Q: What does r²SCAN give for LaY₃Cu₄ (P4/mmm)?
A: The ΔE_f is -0.2 eV atom⁻¹.

Q: What does r²SCAN give for LaMn₆Ga₂Sn₄ (P6/mmm)?
A: The ΔE_f is -0.2 eV atom⁻¹.

Q: What does r²SCAN give for FeRh14Zn (Amm2)?
A: The ΔE_f is 0.0 eV atom⁻¹.

Task: estimate the r²SCAN result for Cu2Au5Ga2 (C2/m).
Answer: ΔE_f -0.1 eV atom⁻¹

Task: estimate the r²SCAN result for V₂CoPd₉ (P4/mmm).
Answer: ΔE_f -0.2 eV atom⁻¹

Task: estimate the r²SCAN result for Fe₆Rh₅Pt (P2/m).
Answer: ΔE_f -0.2 eV atom⁻¹

Q: What does r²SCAN give for Ti₆TaSn₃ (P2₁/m)?
A: The ΔE_f is -0.3 eV atom⁻¹.

Task: estimate the r2SCAN+rVV10 result for LiPaBr4 (C2/m).
Answer: ΔE_f -1.6 eV atom⁻¹

Task: estimate the r2SCAN+rVV10 result for C8H14O6 (P21).
Answer: ΔE_f -0.5 eV atom⁻¹

Q: What does r²SCAN give for La₂Ni₂Pd (P4/mbm)?
A: The ΔE_f is -0.4 eV atom⁻¹.

Task: estimate the r2SCAN+rVV10 result for Tl₂SrCuBr₅ (Cmc2₁).
Answer: ΔE_f -1.3 eV atom⁻¹

Task: estimate the r2SCAN+rVV10 result for Fr4HgAs2 (R-3m).
Answer: ΔE_f -0.5 eV atom⁻¹

Task: estimate the r²SCAN result for AuBe (P213).
Answer: ΔE_f -0.1 eV atom⁻¹

Task: estimate the r²SCAN result for Cu₃Al₁₄Se₂₄ (Cm).
Answer: ΔE_f -0.8 eV atom⁻¹

Q: What does r²SCAN give for Hf₄Rh₂In₅ (P2/m)?
A: The ΔE_f is -0.5 eV atom⁻¹.

Task: estimate the r²SCAN result for Mg₅Ag₅Zn₂ (R-3m).
Answer: ΔE_f -0.1 eV atom⁻¹

Task: estimate the r2SCAN+rVV10 result for C₈H₂₃Cl₂N₃V (Cc).
Answer: ΔE_f -0.3 eV atom⁻¹

Q: What does r2SCAN+rVV10 give for Pt₃RhTe₈ (C2/m)?
A: The ΔE_f is -0.5 eV atom⁻¹.

Task: estimate the r2SCAN+U+rVV10 result for Tl₂MnCl₃F (Immm).
Answer: ΔE_f -1.6 eV atom⁻¹

Q: What does r2SCAN+rVV10 give for Fr₂LiAcBr₆ (Fm-3m)?
A: The ΔE_f is -2.1 eV atom⁻¹.

Q: What does r²SCAN give for RuAs₃ (P-1)?
A: The ΔE_f is -0.3 eV atom⁻¹.

Q: What does r²SCAN give for Sr₂Pt₃GaSi₄ (P-4m2)?
A: The ΔE_f is -0.8 eV atom⁻¹.

Task: estimate the r²SCAN result for SrNi₅Sn₃ (Cmcm).
Answer: ΔE_f -0.2 eV atom⁻¹

Q: What does r2SCAN+rVV10 give for C6H4Cl2O2 (P21/c)?
A: The ΔE_f is -0.3 eV atom⁻¹.